Calculated properties

compound, space group, theory, remark, ΔE_mix vs. P6/mmm LaNi₅ and P6/mmm LaCo₅ [meV atom⁻¹]
LaCo3Ni2, Cmmm, MACE-MPA-0 (machine-learned potential), doubtful: the cell and its end members may not have kept one structure, 22.60